Simulation summary

[binary-encounter-Bethe (BEB) theory on Hartree-Fock orbitals with an ωB97M-V threshold] gaseous SnMe3(vinyl), name: trimethyl(vinyl)tin (remark: not checked against measurements): 70 eV total electron ionisation (EI) cross-section = 17.7 Å², 100 eV total electron ionisation (EI) cross-section = 16.9 Å², 200 eV total electron ionisation (EI) cross-section = 13.1 Å², 500 eV total electron ionisation (EI) cross-section = 7.50 Å², 1000 eV total electron ionisation (EI) cross-section = 4.50 Å²
[binary-encounter-Bethe (BEB) theory on Hartree-Fock orbitals with an ωB97M-V threshold] gaseous MoCl4(OMe), name: tetrachloro(methoxo)molybdenum (remark: not checked against measurements; its ionization threshold is unsure; Hartree-Fock's electronic state may differ from DFT's): 70 eV total electron ionisation (EI) cross-section = 19.7 Å², 100 eV total electron ionisation (EI) cross-section = 19.3 Å², 200 eV total electron ionisation (EI) cross-section = 15.4 Å², 500 eV total electron ionisation (EI) cross-section = 9.05 Å², 1000 eV total electron ionisation (EI) cross-section = 5.49 Å²
[binary-encounter-Bethe (BEB) theory on Hartree-Fock orbitals with an ωB97M-V threshold] gaseous Rh(OAc), name: (acetato)rhodium (remark: not checked against measurements; Hartree-Fock's electronic state may differ from DFT's): 70 eV total electron ionisation (EI) cross-section = 12.9 Å², 100 eV total electron ionisation (EI) cross-section = 13.0 Å², 200 eV total electron ionisation (EI) cross-section = 11.0 Å², 500 eV total electron ionisation (EI) cross-section = 6.76 Å², 1000 eV total electron ionisation (EI) cross-section = 4.18 Å²
[binary-encounter-Bethe (BEB) theory on Hartree-Fock orbitals with an ωB97M-V threshold] gaseous Ir(CO), name: carbonyliridium (remark: not checked against measurements; Hartree-Fock's electronic state may differ from DFT's): 70 eV total electron ionisation (EI) cross-section = 8.92 Å², 100 eV total electron ionisation (EI) cross-section = 8.78 Å², 200 eV total electron ionisation (EI) cross-section = 7.19 Å², 500 eV total electron ionisation (EI) cross-section = 4.36 Å², 1000 eV total electron ionisation (EI) cross-section = 2.68 Å²
[binary-encounter-Bethe (BEB) theory on Hartree-Fock orbitals with an ωB97M-V threshold] gaseous TeH(NMe2), name: (dimethylamido)hydridotellurium (remark: not checked against measurements): 70 eV total electron ionisation (EI) cross-section = 13.0 Å², 100 eV total electron ionisation (EI) cross-section = 12.4 Å², 200 eV total electron ionisation (EI) cross-section = 9.51 Å², 500 eV total electron ionisation (EI) cross-section = 5.44 Å², 1000 eV total electron ionisation (EI) cross-section = 3.26 Å²
[binary-encounter-Bethe (BEB) theory on Hartree-Fock orbitals with an ωB97M-V threshold] gaseous RhMe(CO)4, name: tetracarbonyl(methyl)rhodium (remark: not checked against measurements; Hartree-Fock's electronic state may differ from DFT's): 70 eV total electron ionisation (EI) cross-section = 17.7 Å², 100 eV total electron ionisation (EI) cross-section = 18.1 Å², 200 eV total electron ionisation (EI) cross-section = 15.4 Å², 500 eV total electron ionisation (EI) cross-section = 9.57 Å², 1000 eV total electron ionisation (EI) cross-section = 5.94 Å²
[binary-encounter-Bethe (BEB) theory on Hartree-Fock orbitals with an ωB97M-V threshold] gaseous toluene (remark: not checked against measurements): 70 eV total electron ionisation (EI) cross-section = 15.4 Å², 100 eV total electron ionisation (EI) cross-section = 15.0 Å², 200 eV total electron ionisation (EI) cross-section = 11.8 Å², 500 eV total electron ionisation (EI) cross-section = 6.93 Å², 1000 eV total electron ionisation (EI) cross-section = 4.19 Å²
[binary-encounter-Bethe (BEB) theory on Hartree-Fock orbitals with an ωB97M-V threshold] gaseous ZrCl3(NHtBu), name: (tert-butylamido)trichlorozirconium (remark: not checked against measurements; Hartree-Fock's electronic state may differ from DFT's): 70 eV total electron ionisation (EI) cross-section = 24.6 Å², 100 eV total electron ionisation (EI) cross-section = 24.0 Å², 200 eV total electron ionisation (EI) cross-section = 19.1 Å², 500 eV total electron ionisation (EI) cross-section = 11.2 Å², 1000 eV total electron ionisation (EI) cross-section = 6.76 Å²
[binary-encounter-Bethe (BEB) theory on Hartree-Fock orbitals with an ωB97M-V threshold] gaseous SiMe3(SMe), name: (methanethiolato)trimethylsilane (remark: not checked against measurements): 70 eV total electron ionisation (EI) cross-section = 18.5 Å², 100 eV total electron ionisation (EI) cross-section = 17.7 Å², 200 eV total electron ionisation (EI) cross-section = 13.6 Å², 500 eV total electron ionisation (EI) cross-section = 7.81 Å², 1000 eV total electron ionisation (EI) cross-section = 4.68 Å²
[binary-encounter-Bethe (BEB) theory on Hartree-Fock orbitals with an ωB97M-V threshold] gaseous AlMe2(GeH3), name: (germyl)dimethylaluminium (remark: not checked against measurements): 70 eV total electron ionisation (EI) cross-section = 13.9 Å², 100 eV total electron ionisation (EI) cross-section = 13.0 Å², 200 eV total electron ionisation (EI) cross-section = 9.74 Å², 500 eV total electron ionisation (EI) cross-section = 5.46 Å², 1000 eV total electron ionisation (EI) cross-section = 3.25 Å²
[binary-encounter-Bethe (BEB) theory on Hartree-Fock orbitals with an ωB97M-V threshold] gaseous MoCl2(OH), name: dichloro(hydroxo)molybdenum (remark: not checked against measurements; Hartree-Fock's electronic state may differ from DFT's): 70 eV total electron ionisation (EI) cross-section = 11.9 Å², 100 eV total electron ionisation (EI) cross-section = 11.7 Å², 200 eV total electron ionisation (EI) cross-section = 9.45 Å², 500 eV total electron ionisation (EI) cross-section = 5.62 Å², 1000 eV total electron ionisation (EI) cross-section = 3.42 Å²
[binary-encounter-Bethe (BEB) theory on Hartree-Fock orbitals with an ωB97M-V threshold] gaseous InMe3(NHMe2), name: (dimethylamine)trimethylindium (remark: not checked against measurements): 70 eV total electron ionisation (EI) cross-section = 21.6 Å², 100 eV total electron ionisation (EI) cross-section = 21.1 Å², 200 eV total electron ionisation (EI) cross-section = 16.8 Å², 500 eV total electron ionisation (EI) cross-section = 9.99 Å², 1000 eV total electron ionisation (EI) cross-section = 6.10 Å²
[binary-encounter-Bethe (BEB) theory on Hartree-Fock orbitals with an ωB97M-V threshold] gaseous SiH2Me, name: dihydrido(methyl)silicon (remark: not checked against measurements): 70 eV total electron ionisation (EI) cross-section = 7.30 Å², 100 eV total electron ionisation (EI) cross-section = 6.84 Å², 200 eV total electron ionisation (EI) cross-section = 5.13 Å², 500 eV total electron ionisation (EI) cross-section = 2.88 Å², 1000 eV total electron ionisation (EI) cross-section = 1.71 Å²
[binary-encounter-Bethe (BEB) theory on Hartree-Fock orbitals with an ωB97M-V threshold] gaseous Ta(NtBu)Br3, name: tribromo(tert-butylimido)tantalum (remark: not checked against measurements; Hartree-Fock's electronic state may differ from DFT's): 70 eV total electron ionisation (EI) cross-section = 27.3 Å², 100 eV total electron ionisation (EI) cross-section = 26.2 Å², 200 eV total electron ionisation (EI) cross-section = 20.4 Å², 500 eV total electron ionisation (EI) cross-section = 11.8 Å², 1000 eV total electron ionisation (EI) cross-section = 7.10 Å²
[binary-encounter-Bethe (BEB) theory on Hartree-Fock orbitals with an ωB97M-V threshold] gaseous TiI2, name: titanium diiodide (remark: not checked against measurements; Hartree-Fock's electronic state may differ from DFT's): 70 eV total electron ionisation (EI) cross-section = 15.3 Å², 100 eV total electron ionisation (EI) cross-section = 13.9 Å², 200 eV total electron ionisation (EI) cross-section = 10.1 Å², 500 eV total electron ionisation (EI) cross-section = 5.59 Å², 1000 eV total electron ionisation (EI) cross-section = 3.31 Å²
[binary-encounter-Bethe (BEB) theory on Hartree-Fock orbitals with an ωB97M-V threshold] gaseous SiF3(NH3), name: amminetrifluorosilicon (remark: not checked against measurements): 70 eV total electron ionisation (EI) cross-section = 7.69 Å², 100 eV total electron ionisation (EI) cross-section = 8.06 Å², 200 eV total electron ionisation (EI) cross-section = 7.14 Å², 500 eV total electron ionisation (EI) cross-section = 4.58 Å², 1000 eV total electron ionisation (EI) cross-section = 2.89 Å²